Relaxed structures from a DFT study of a Si vacancy near the interface of SiO2 on Si(111)

They can include metastable forms and reference structures, such as a clean host or a free molecule. Learned potentials proposed many of the starting structures, and made any amorphous part.

A periodic cell (H6O85Si181, charge +2), relaxed in HSE06:
272
Lattice="11.5491 0 0 0 13.3358 0 -0.2515 0.7446 30.4363" pbc="T T T"
Si 9.536 3.623 0.548
Si 7.605 0.207 0.646
Si 11.439 0.281 0.683
Si 0.024 6.905 0.735
Si 3.752 6.925 0.722
Si 1.848 10.27 0.72
Si 5.597 10.338 0.673
Si 9.582 10.259 0.667
Si 3.779 0.392 0.788
Si 1.954 3.459 0.754
Si 7.61 6.851 0.844
Si 5.667 3.585 0.868
Si 7.581 9.168 1.337
Si 7.653 2.458 1.413
Si 11.452 2.507 1.426
Si 1.848 12.515 1.418
Si 1.893 5.725 1.483
Si 9.605 5.806 1.476
Si 3.751 9.147 1.504
Si 11.486 9.147 1.498
Si 5.672 12.523 1.499
Si 9.538 12.474 1.459
Si 5.654 5.813 1.581
Si 3.799 2.489 1.788
Si 7.612 9.157 3.736
Si 7.644 2.475 3.802
Si 11.46 2.513 3.798
Si 1.869 5.783 3.841
Si 9.585 5.808 3.828
Si 3.78 9.146 3.847
Si 11.476 9.137 3.85
Si 1.863 12.484 3.785
Si 5.693 12.495 3.847
Si 9.535 12.477 3.809
Si 5.684 5.819 3.909
Si 3.787 2.489 4.082
Si 1.779 1.339 4.634
Si 9.579 1.353 4.611
Si 7.647 4.699 4.6
Si 11.488 4.708 4.641
Si 1.855 8.027 4.611
Si 9.528 8.05 4.59
Si 5.714 8.055 4.628
Si 3.77 11.374 4.62
Si 7.618 11.359 4.595
Si 11.477 11.408 4.591
Si 5.745 1.356 4.677
Si 3.769 4.728 4.732
Si 11.483 11.309 6.93
Si 1.92 1.395 6.964
Si 5.742 1.384 7.009
Si 9.518 1.399 6.955
Si 3.777 4.723 7.049
Si 7.648 4.692 6.95
Si 11.488 4.722 6.982
Si 1.84 8.045 6.957
Si 5.719 8.037 6.979
Si 9.552 8.047 6.955
Si 3.793 11.358 6.974
Si 7.624 11.361 6.952
Si 3.8 0.22 7.806
Si 7.673 0.223 7.797
Si 1.827 3.598 7.808
Si 5.732 3.606 7.778
Si 9.59 3.592 7.776
Si 7.641 6.921 7.78
Si 11.477 6.949 7.768
Si 3.778 6.965 7.793
Si 1.863 10.282 7.776
Si 5.719 10.254 7.781
Si 9.545 10.289 7.784
Si 7.626 0.255 10.136
Si 1.874 3.603 10.146
Si 5.739 3.606 10.116
Si 9.539 3.616 10.115
Si -0.057 6.933 10.123
Si 3.788 6.935 10.13
Si 7.627 6.933 10.14
Si 1.835 10.224 10.119
Si 9.561 10.249 10.14
Si 5.712 10.267 10.132
Si 3.801 0.275 10.161
Si 11.46 0.251 10.298
Si -0.084 2.519 10.864
Si 3.815 2.519 10.902
Si 7.645 2.471 10.904
Si 1.868 5.826 10.922
Si 5.698 5.812 10.924
Si 9.565 5.84 10.899
Si 3.779 9.153 10.891
Si 7.633 9.159 10.928
Si 1.873 12.446 10.858
Si 5.715 12.475 10.946
Si -0.085 9.134 10.961
Si 9.504 12.457 10.953
Si -0.079 2.467 13.233
Si 3.828 2.546 13.245
Si 7.662 2.464 13.247
Si 9.582 5.832 13.241
Si 3.764 9.149 13.225
Si 1.817 12.453 13.232
Si 1.882 5.812 13.279
Si 5.69 5.796 13.28
Si -0.098 9.123 13.334
Si 7.644 9.162 13.286
Si 5.708 12.489 13.307
Si 9.511 12.487 13.347
Si 1.895 1.374 13.833
Si 7.664 4.697 13.943
Si 5.72 1.401 14.034
Si -0.054 4.701 14.015
Si 5.698 8.043 13.953
Si 3.768 11.354 14.016
Si 9.57 1.385 14.119
Si 1.868 8.03 14.059
Si 9.512 8.009 14.146
Si 11.43 11.363 14.07
Si 3.772 4.729 14.194
Si 7.584 11.347 14.19
Si 1.93 1.345 16.117
Si 7.692 4.655 16.254
Si 5.692 8.038 16.265
Si 5.714 1.412 16.375
Si -0.02 4.705 16.364
Si 1.878 8.031 16.409
Si 3.728 11.345 16.363
Si 11.368 11.362 16.427
Si 9.606 1.407 16.509
Si 9.477 7.939 16.538
Si 3.77 4.735 16.634
Si 7.545 11.332 16.609
Si 3.794 13.582 17.022
Si 1.814 3.449 17.146
Si 1.759 10.27 17.093
Si 0.072 13.622 17.058
Si 5.797 3.643 17.162
Si 9.616 3.678 17.237
Si 7.445 6.786 17.161
Si -0.038 6.918 17.17
Si 7.609 13.643 17.174
Si 3.852 7.053 17.31
Si 5.549 10.152 17.267
Si 9.483 10.16 17.311
H 3.728 13.616 18.5
O 0.558 0.459 18.626
O 1.523 2.991 18.713
O 6.905 6.464 18.703
O 1.645 10.307 18.717
O 7.435 0.533 18.79
O 6.135 3.881 18.761
O 9.733 3.912 18.866
O 4.138 7.449 18.902
O 5.234 9.852 18.87
O 9.543 9.955 18.949
Si 1.203 1.631 19.545
Si 0.175 6.814 19.508
Si 6.558 5.174 19.656
H 1.22 5.835 19.878
Si 4.539 8.733 19.853
O 10.261 6.269 20.03
O 0.608 8.284 20.088
Si 1.613 9.564 20.146
O 7.978 11.681 20.072
Si 9.526 4.821 20.209
Si 8.031 13.286 20.161
O 2.551 1.103 20.252
O 9.543 13.795 20.341
Si 8.899 10.389 20.372
O 7.934 4.908 20.45
O 3.14 9.197 20.509
O 0.129 1.901 20.707
O 5.31 5.375 20.673
O 7.983 9.248 21.039
O 5.536 8.5 21.123
O 1.109 10.646 21.216
Si 10.642 0.894 21.434
O 10.05 10.729 21.424
O 7.199 13.805 21.403
O 4.77 1.391 21.538
O 10.138 4.156 21.521
Si 3.175 1.468 21.692
O -0.15 12.901 21.935
Si 6.716 9.161 22.044
Si -0.121 11.291 22.019
O 2.72 2.962 22.125
Si 5.187 5.511 22.285
Si 6.029 0.877 22.394
O 10.022 1.78 22.642
O 1.389 6.829 22.585
O 6.308 10.62 22.606
O 6.638 6.09 22.673
O 3.941 6.444 22.76
O 2.648 13.777 22.834
Si 10.437 3.342 22.869
H 0.602 7.218 22.966
O 5.119 4.104 23.076
O 0.428 3.428 23.238
O 5.579 12.974 23.293
O 6.594 2.004 23.385
O 7.119 8.399 23.433
Si 1.992 3.389 23.515
O 0.005 10.832 23.547
Si 2.55 6.343 23.608
Si 6.035 11.562 23.884
Si 7.036 6.89 24.001
Si 5.992 3.275 24.146
O 9.696 4.009 24.123
O 2.445 4.809 24.065
Si 2.271 0.705 24.394
O 2.352 2.294 24.646
O 8.43 6.322 24.626
O 0.752 13.601 24.663
O 7.224 4.058 24.804
O 4.815 11.046 24.8
O 7.325 11.747 24.861
H 9.854 13.113 24.888
O 2.362 7.146 25.012
Si 0.711 10.58 24.963
O 2.292 10.87 24.951
Si 8.646 4.758 25.058
O 5.812 6.631 25.052
O 0.568 9.021 25.309
O 3.302 13.242 25.344
O 5.027 2.862 25.373
Si 3.538 11.66 25.573
Si 11.114 13.069 25.624
O 0.003 11.554 26.04
Si 1.463 7.935 26.094
Si 7.526 11.972 26.451
O 9.092 4.646 26.612
Si 5.741 6.282 26.632
Si 5.098 3.271 26.931
O 8.927 11.3 26.911
O 7.5 13.536 26.85
O 10.982 13.976 26.946
O 5.804 4.724 27.04
O 0.342 7.131 26.974
O 7.041 7.046 27.168
O 2.462 8.585 27.195
O 3.754 11.448 27.169
O 4.372 6.813 27.268
O 6.359 11.244 27.268
O 3.647 3.338 27.616
O 5.926 2.15 27.735
O 8.5 2.399 27.809
O 10.94 3.16 27.82
O 10.626 9.376 27.8
Si 9.422 3.705 27.883
Si 7.302 1.356 27.953
Si -0.022 1.667 28.039
O 1.577 1.788 27.95
Si 3.754 8.082 28.02
Si 5.004 10.839 27.996
O 9.471 7.053 28.115
Si 10.906 7.792 28.077
O 4.87 9.237 28.065
Si 9.309 10.275 28.093
Si 7.974 7.631 28.303
O 8.075 9.241 28.29
Si 2.701 2.652 28.708
O 9.211 4.419 29.336
O 7.312 0.751 29.455
O 11.095 1.082 29.488
O 0.004 7.637 29.548
O 3.375 7.664 29.528
O 9.485 11.104 29.471
O 5.062 11.373 29.518
O 3.522 1.599 29.643
O 2.006 3.826 29.61
O 7.282 7.213 29.689
H 1.597 10.972 29.667
H 5.245 4.314 29.826

A periodic cell (H6O85Si181, charge +1, net moment 1 μB), relaxed in HSE06:
272
Lattice="11.5491 0 0 0 13.3358 0 -0.2515 0.7446 30.4363" pbc="T T T"
Si 9.553 3.664 0.552
Si 7.615 0.235 0.669
Si 11.446 0.313 0.711
Si 3.756 6.968 0.735
Si 9.586 10.292 0.697
Si 5.595 10.374 0.691
Si 3.774 0.429 0.821
Si 1.959 3.494 0.756
Si 5.678 3.636 0.841
Si 0.031 6.974 0.782
Si 1.838 10.319 0.768
Si 7.618 6.898 0.854
Si 7.658 2.501 1.395
Si 11.46 2.543 1.442
Si 7.582 9.21 1.361
Si 1.896 5.764 1.492
Si 9.613 5.849 1.484
Si 3.747 9.187 1.527
Si 9.549 12.505 1.499
Si 1.842 12.556 1.486
Si 5.671 12.559 1.516
Si 5.663 5.857 1.582
Si 11.485 9.213 1.587
Si 3.822 2.545 1.773
Si 7.633 2.524 3.784
Si 11.482 2.544 3.816
Si 9.595 5.854 3.836
Si 7.614 9.196 3.759
Si 1.873 5.828 3.853
Si 5.686 5.865 3.909
Si 3.773 9.187 3.871
Si 1.839 12.535 3.86
Si 5.686 12.527 3.867
Si 9.551 12.504 3.859
Si 11.473 9.251 3.955
Si 3.793 2.538 4.061
Si 9.569 1.4 4.585
Si 7.649 4.744 4.592
Si 11.493 4.741 4.643
Si 1.845 8.069 4.636
Si 5.712 8.095 4.638
Si 9.534 8.091 4.615
Si 3.759 11.413 4.65
Si 7.615 11.396 4.616
Si 1.821 1.4 4.665
Si 5.744 1.398 4.67
Si 3.781 4.771 4.73
Si 11.472 11.513 4.805
Si 9.36 1.495 6.906
Si 7.638 4.727 6.942
Si 1.889 1.411 7.001
Si 5.73 1.409 7.003
Si -0.04 4.736 6.982
Si 3.788 4.77 7.047
Si 1.835 8.085 6.981
Si 5.716 8.068 6.989
Si 9.553 8.074 6.976
Si 3.767 11.385 7.004
Si 7.624 11.362 6.972
Si 11.447 11.592 7.249
Si 7.636 0.224 7.804
Si 3.792 0.263 7.791
Si 1.868 3.619 7.786
Si 5.73 3.628 7.772
Si 9.584 3.641 7.774
Si 7.639 6.948 7.784
Si 3.778 6.994 7.793
Si 11.477 6.959 7.771
Si 1.821 10.313 7.801
Si 5.701 10.277 7.791
Si 9.554 10.297 7.815
Si 11.432 13.389 9.856
Si 1.846 3.556 10.117
Si 5.73 3.575 10.109
Si 9.554 3.567 10.106
Si -0.063 6.91 10.124
Si 3.78 6.897 10.129
Si 7.62 6.893 10.142
Si 1.85 10.189 10.134
Si 5.703 10.238 10.142
Si 3.778 13.578 10.145
Si 7.626 13.554 10.142
Si 9.525 10.205 10.159
Si -0.089 2.34 10.716
Si 1.825 12.421 10.816
Si 7.641 2.442 10.886
Si 3.798 2.488 10.881
Si 1.854 5.779 10.91
Si 5.689 5.774 10.919
Si 9.567 5.797 10.891
Si 3.778 9.109 10.9
Si 7.614 9.112 10.94
Si 9.532 12.425 10.913
Si 5.699 12.453 10.937
Si 11.456 9.11 10.958
Si -0.088 2.393 13.111
Si 7.659 2.432 13.23
Si 3.816 2.513 13.224
Si 9.577 5.797 13.232
Si 3.759 9.114 13.228
Si 1.803 12.422 13.182
Si 1.87 5.776 13.264
Si 5.682 5.763 13.274
Si -0.105 9.094 13.328
Si 7.633 9.125 13.291
Si 5.698 12.457 13.295
Si 9.51 12.455 13.302
Si 1.879 1.337 13.801
Si 7.657 4.663 13.936
Si 5.712 1.373 14.016
Si -0.063 4.627 13.955
Si 5.689 8.007 13.959
Si 3.748 11.329 13.991
Si 9.576 1.348 14.081
Si 1.859 7.993 14.051
Si 9.508 7.975 14.143
Si 11.423 11.338 14.05
Si 3.761 4.694 14.178
Si 7.586 11.323 14.165
Si 1.918 1.315 16.086
Si 7.683 4.626 16.248
Si -0.03 4.655 16.316
Si 5.687 8.006 16.268
Si 3.718 11.315 16.339
Si 5.708 1.383 16.358
Si 1.872 7.999 16.4
Si 11.363 11.335 16.407
Si 9.607 1.375 16.476
Si 9.472 7.911 16.537
Si 3.761 4.706 16.619
Si 7.538 11.304 16.586
Si 0.069 13.594 17.043
Si 3.783 13.553 16.996
Si 1.806 3.417 17.12
Si -0.044 6.868 17.141
Si 1.75 10.241 17.075
Si 7.609 13.614 17.149
Si 5.786 3.614 17.154
Si 9.61 3.642 17.216
Si 7.44 6.755 17.163
Si 3.845 7.023 17.308
Si 5.54 10.128 17.252
Si 9.478 10.14 17.3
H 3.709 13.591 18.474
O 0.558 13.768 18.614
O 1.515 2.967 18.693
O 6.901 6.432 18.708
O 1.64 10.284 18.703
O 7.445 0.51 18.769
O 6.11 3.853 18.76
O 9.731 3.878 18.849
O 4.136 7.421 18.904
O 5.224 9.832 18.862
O 9.534 9.965 18.946
Si 1.202 1.609 19.525
Si 0.164 6.776 19.48
Si 6.548 5.14 19.654
Si 4.531 8.714 19.844
H 1.204 5.802 19.877
O 10.248 6.238 20.011
O 0.599 8.249 20.056
Si 1.601 9.532 20.124
O 7.957 11.674 20.1
Si 8.029 13.28 20.149
O 2.553 1.093 20.243
Si 9.519 4.787 20.188
O 9.548 13.766 20.329
O 7.927 4.863 20.442
Si 8.888 10.383 20.37
O 3.128 9.172 20.499
O 0.132 1.877 20.696
O 5.311 5.343 20.688
O 7.975 9.233 21.029
O 5.524 8.498 21.125
O 1.09 10.608 21.198
Si 10.646 0.869 21.42
O 10.036 10.713 21.433
O 7.203 13.841 21.38
O 4.768 1.399 21.539
O 10.138 4.131 21.506
Si 3.171 1.469 21.68
O -0.145 12.878 21.927
Si 6.714 9.15 22.04
Si -0.125 11.267 22.01
O 2.715 2.966 22.108
Si 5.188 5.492 22.298
Si 6.033 0.885 22.383
O 10.018 1.755 22.628
O 1.411 6.888 22.601
O 6.326 10.608 22.622
O 6.641 6.066 22.682
O 3.95 6.438 22.776
O 2.645 13.783 22.829
Si 10.43 3.317 22.855
H 0.63 7.289 22.982
O 5.108 4.097 23.109
O 0.421 3.397 23.231
O 5.594 12.967 23.267
O 6.591 2 23.393
O 7.126 8.381 23.423
Si 1.986 3.388 23.498
O 0.018 10.817 23.54
Si 2.554 6.356 23.617
Si 6.052 11.567 23.886
O 2.413 4.817 24.043
Si 7.046 6.878 24.001
O 9.689 3.985 24.109
Si 5.994 3.265 24.169
Si 2.28 0.715 24.391
O 2.369 2.305 24.634
O 8.444 6.31 24.615
O 0.764 13.614 24.677
O 7.229 4.051 24.819
O 4.83 11.058 24.804
O 2.304 10.887 24.946
O 7.334 11.774 24.872
H 9.868 13.129 24.895
O 2.376 7.131 25.04
Si 0.726 10.581 24.958
Si 8.657 4.748 25.055
O 5.832 6.635 25.067
O 0.599 9.021 25.309
O 3.319 13.255 25.336
O 5.044 2.843 25.403
Si 3.552 11.672 25.575
Si 11.126 13.075 25.635
O 0.011 11.554 26.029
Si 1.49 7.946 26.114
Si 7.535 12.014 26.462
O 9.119 4.653 26.605
Si 5.768 6.287 26.649
O 8.938 11.354 26.932
O 7.507 13.58 26.851
Si 5.102 3.272 26.957
O 5.809 4.726 27.048
O 0.375 7.17 27.024
O 10.992 13.965 26.968
O 7.087 7.024 27.177
O 2.506 8.612 27.186
O 3.763 11.464 27.171
O 4.411 6.834 27.295
O 6.365 11.295 27.281
O 3.648 3.347 27.631
O 5.923 2.16 27.781
O 8.491 2.437 27.832
O 10.944 3.156 27.819
O 10.635 9.42 27.786
O 1.581 1.799 27.947
Si 9.437 3.726 27.892
Si 7.309 1.377 27.982
Si 3.788 8.112 28.031
Si 5.015 10.871 28.008
Si -0.015 1.667 28.056
O 9.503 7.09 28.147
Si 10.929 7.849 28.111
O 4.906 9.265 28.061
Si 9.316 10.309 28.1
O 8.082 9.267 28.248
Si 7.998 7.657 28.308
Si 2.694 2.664 28.723
O 9.244 4.458 29.334
O 7.34 0.754 29.473
O 11.112 1.094 29.509
O 3.389 7.713 29.536
O 9.488 11.105 29.495
O 5.059 11.397 29.529
O 1.991 3.846 29.606
O 0.013 7.75 29.591
O 3.499 1.607 29.663
O 7.292 7.27 29.693
H 1.565 11.023 29.714
H 5.268 4.39 29.798

A periodic cell (H6O85Si181), relaxed in HSE06:
272
Lattice="11.5491 0 0 0 13.3358 0 -0.2515 0.7446 30.4363" pbc="T T T"
Si 9.491 3.585 0.59
Si 7.537 0.183 0.655
Si 11.391 0.258 0.721
Si 11.539 6.879 0.743
Si 9.536 10.227 0.669
Si 5.552 10.316 0.697
Si 1.9 3.428 0.809
Si 3.712 6.906 0.751
Si 1.799 10.277 0.781
Si 3.717 0.374 0.852
Si 7.572 6.814 0.862
Si 5.569 3.535 0.952
Si 7.535 9.135 1.35
Si 7.586 2.43 1.433
Si 9.471 12.442 1.436
Si 11.406 2.468 1.503
Si 1.853 5.702 1.517
Si 9.572 5.774 1.495
Si 3.704 9.131 1.535
Si 11.439 9.118 1.508
Si 1.786 12.517 1.517
Si 5.612 12.499 1.533
Si 5.612 5.782 1.609
Si 3.698 2.443 1.91
Si 7.577 2.43 3.819
Si 9.554 5.76 3.849
Si 7.558 9.122 3.751
Si 9.462 12.439 3.77
Si 11.411 2.434 3.893
Si 1.828 5.758 3.881
Si 5.643 5.778 3.94
Si 3.725 9.132 3.882
Si 11.414 9.115 3.856
Si 1.76 12.486 3.896
Si 5.619 12.472 3.881
Si 3.633 2.413 4.222
Si 9.485 1.291 4.618
Si 7.614 4.654 4.614
Si 1.794 8.011 4.631
Si 5.661 8.022 4.643
Si 9.481 8.004 4.588
Si 7.551 11.33 4.597
Si 11.368 11.359 4.609
Si 5.662 1.342 4.701
Si 11.456 4.655 4.675
Si 3.691 11.363 4.662
Si 3.726 4.689 4.763
Si 1.645 1.266 4.962
Si 9.686 0.991 6.943
Si 9.523 8.027 6.949
Si 11.192 11.678 6.931
Si 5.704 1.378 7.027
Si 7.714 4.587 6.966
Si -0.056 4.656 7.02
Si 5.695 7.996 6.994
Si 1.764 8.136 6.978
Si 7.524 11.322 6.958
Si 3.695 11.38 7.018
Si 3.761 4.739 7.079
Si 1.643 1.246 7.459
Si 7.625 0.2 7.746
Si 9.657 3.355 7.732
Si 9.485 10.271 7.725
Si 1.648 10.446 7.731
Si 3.779 0.257 7.847
Si 5.735 3.611 7.771
Si 7.646 6.857 7.761
Si 11.452 6.922 7.756
Si 3.718 6.996 7.784
Si 5.628 10.224 7.774
Si 1.864 3.577 7.856
Si 0.252 0.439 9.778
Si 7.737 0.264 10.081
Si 5.792 3.629 10.108
Si 9.628 3.588 10.071
Si -0.029 6.97 10.11
Si 3.82 6.989 10.121
Si 7.677 6.955 10.119
Si 1.839 10.312 10.075
Si 5.74 10.291 10.122
Si 9.601 10.325 10.076
Si 3.915 0.282 10.189
Si 1.93 3.686 10.18
Si 9.764 12.601 10.718
Si 0.016 2.527 10.86
Si 3.868 2.549 10.897
Si 7.711 2.483 10.863
Si 5.737 5.848 10.897
Si 9.611 5.83 10.855
Si 1.912 5.897 10.932
Si -0.062 9.186 10.918
Si 3.783 9.214 10.854
Si 7.687 9.202 10.884
Si 1.942 12.525 10.855
Si 5.836 12.498 10.938
Si -0.014 2.501 13.204
Si 7.719 2.486 13.208
Si 3.882 2.575 13.237
Si 9.628 5.846 13.205
Si 3.79 9.193 13.193
Si 7.69 9.196 13.239
Si 1.885 12.491 13.205
Si 9.634 12.554 13.169
Si 5.732 5.831 13.254
Si 1.921 5.859 13.282
Si -0.064 9.166 13.293
Si 5.781 12.512 13.288
Si 1.95 1.405 13.838
Si 7.707 4.719 13.912
Si 5.734 8.086 13.908
Si 5.779 1.428 14.012
Si -0.008 4.723 14
Si 1.899 8.078 14.043
Si -0.063 11.41 14.026
Si 3.824 11.395 13.998
Si 9.636 1.411 14.07
Si 9.553 8.034 14.102
Si 7.701 11.404 14.091
Si 3.816 4.763 14.176
Si 1.978 1.372 16.118
Si 7.73 4.682 16.226
Si 5.724 8.068 16.222
Si 3.774 11.374 16.348
Si 5.765 1.438 16.354
Si 0.018 4.733 16.351
Si 1.91 8.071 16.392
Si 11.404 11.394 16.388
Si 9.649 1.431 16.466
Si 9.508 7.97 16.501
Si 7.607 11.365 16.526
Si 3.808 4.761 16.616
Si 0.107 13.65 17.036
Si 3.847 13.61 17.018
Si 1.849 3.474 17.146
Si 5.838 3.67 17.142
Si 7.475 6.815 17.126
Si -0.008 6.95 17.149
Si 1.794 10.309 17.074
Si 7.66 13.661 17.141
Si 9.651 3.702 17.214
Si 5.604 10.181 17.223
Si 3.886 7.082 17.275
Si 9.517 10.193 17.277
H 3.798 13.642 18.497
O 0.561 0.484 18.62
O 1.55 3.014 18.72
O 6.176 3.908 18.748
O 6.927 6.499 18.674
O 1.655 10.353 18.704
O 7.483 0.517 18.767
O 5.318 9.87 18.842
O 9.757 3.929 18.855
O 4.178 7.478 18.873
O 9.533 9.996 18.925
Si 1.215 1.65 19.533
Si 0.225 6.837 19.479
Si 6.589 5.211 19.628
H 1.281 5.864 19.836
Si 4.593 8.76 19.811
O 10.328 6.272 20.04
O 0.667 8.301 20.08
Si 1.659 9.593 20.121
O 7.981 11.696 20.137
Si 9.557 4.841 20.192
Si 8.047 13.303 20.16
O 2.553 1.105 20.254
O 7.966 4.967 20.43
Si 8.918 10.403 20.363
O 9.56 13.801 20.358
O 3.198 9.247 20.464
O 0.148 1.915 20.71
O 5.342 5.399 20.657
O 5.572 8.502 21.098
O 8.024 9.252 21.052
O 1.161 10.657 21.218
O 7.199 0.539 21.374
Si 10.67 0.9 21.435
O 10.098 10.726 21.392
O 10.125 4.153 21.519
O 4.758 1.401 21.554
Si 3.162 1.468 21.697
O -0.121 12.904 21.931
Si 6.743 9.149 22.037
Si -0.084 11.292 22.004
O 2.699 2.958 22.137
Si 5.201 5.507 22.268
Si 6.029 0.884 22.388
O 1.404 6.797 22.584
O 6.32 10.598 22.613
O 10.057 1.78 22.655
O 6.648 6.071 22.687
O 3.954 6.436 22.758
O 2.638 13.775 22.84
Si 10.43 3.353 22.872
O 5.123 4.091 23.043
H 0.613 7.189 22.953
O 0.417 3.491 23.255
O 5.595 12.953 23.254
O 6.569 1.986 23.421
O 7.131 8.379 23.429
Si 1.98 3.394 23.526
O 0.019 10.825 23.532
Si 2.566 6.332 23.613
Si 6.038 11.551 23.878
Si 7.031 6.877 24.015
O 9.661 3.991 24.125
O 2.477 4.799 24.081
Si 5.961 3.273 24.152
Si 2.253 0.697 24.399
O 2.311 2.286 24.653
O 8.416 6.303 24.653
O 0.741 13.578 24.674
O 7.193 4.048 24.82
O 4.806 11.051 24.786
O 7.316 11.738 24.867
H 9.845 13.107 24.91
O 2.361 7.139 25.013
Si 0.709 10.566 24.956
O 2.288 10.866 24.955
Si 8.622 4.734 25.08
O 5.797 6.628 25.058
O 0.569 9.006 25.296
O 3.296 13.241 25.342
O 4.963 2.893 25.364
Si 3.535 11.657 25.576
Si 11.106 13.05 25.643
O -0.013 11.527 26.034
Si 1.452 7.919 26.097
Si 7.513 11.951 26.462
O 9.067 4.606 26.631
Si 5.716 6.27 26.641
Si 5.051 3.263 26.935
O 8.912 11.267 26.906
O 7.49 13.513 26.857
O 5.766 4.712 27.044
O 0.324 7.113 26.963
O 10.989 13.939 26.974
O 7.025 7.013 27.175
O 2.44 8.569 27.204
O 3.749 11.443 27.167
O 4.347 6.806 27.271
O 6.342 11.224 27.271
O 5.894 2.121 27.686
O 3.619 3.322 27.656
O 8.464 2.372 27.835
O 10.911 3.123 27.819
O 10.606 9.343 27.793
Si 9.396 3.672 27.914
Si 7.262 1.332 27.962
O 1.563 1.78 27.974
Si 3.73 8.069 28.041
Si 4.988 10.826 28.012
Si -0.033 1.642 28.072
O 9.454 7.02 28.108
Si 10.889 7.761 28.083
O 4.847 9.224 28.058
Si 9.287 10.24 28.093
Si 7.958 7.597 28.315
O 8.052 9.205 28.27
Si 2.674 2.641 28.762
O 9.2 4.38 29.364
O 7.221 0.729 29.455
O 11.083 1.067 29.515
O -0.016 7.599 29.548
O 3.357 7.654 29.545
O 9.45 11.066 29.465
O 5.036 11.351 29.529
O 3.483 1.588 29.7
O 1.966 3.808 29.655
O 7.264 7.184 29.696
H 1.564 11.03 29.725
H 5.08 4.241 29.918
